Calculated properties

- WMoO6 (Imma): PET-MAD-S 1.6 (machine-learned potential) mean atomic volume 14.1 Å3/atom
- Ga8P5N2Sb (R3m): PET-OMAD-S (machine-learned potential) elastic modulus C44 34.58 GPa, Poisson's ratio (Voigt–Reuss–Hill average) 0.309, empirically predicted hardness HV 5.579 GPa, polycrystalline longitudinal elastic wave velocity vl 5.282 km s⁻¹, transverse acoustic velocity vT in polycrystalline form 2.776 km s⁻¹, Debye temperature from elastic constants 348.4 K
- BaPbO2 (P4/mmm): GGA-PBE (remark: doubtful) average ε∞ 8.473
- LaCoP3 (C2/m): GGA-PBEsol formation enthalpy -0.53 eV per atom
- B2NP (P3m1), +1% biaxial strain in the (11-20) plane: GFN1-xTB (tight binding) mean atomic volume 9.1 Å3/atom
- PtNiGe2 (Pmn21), -3% uniaxial strain along [010]: GGA-PBE density of states N(E) averaged over approximately EF ± 0.2 eV 0.364 states/eV per atom
- Cd2SbPTe6 (Cm): PBE+D3(BJ) mean atomic volume 29.4 Å3/atom
- SnSi5Ge6 (C2), +2% uniaxial strain along [010]: GGA-PBE mean atomic volume 23.5 Å3/atom
- AgLiMn2O4 (Pmm2): GGA-PBEsol D_calc 5.594 g/cm³, mean distance to the closest neighbouring atom 1.994 angstrom, unit cell dimension a 2.969 angstrom, b lattice parameter 4.019 angstrom, lattice parameter c 7.182 angstrom, mean distance d_avg of the 6 nearest atoms from the Ag site 2.564 angstrom
- WHfTe4 (P-6m2), on the lattice of WReTe4: LDA+SOC density of states N(E) averaged over approximately EF ± 0.2 eV 0.404 states/eV per atom
- Ti7Cu3Al4 (P4mm): EAM (force field) bulk elastic modulus 83 GPa
- 2H-CaGe2: r²SCAN Debye temperature from elastic constants 344.2 K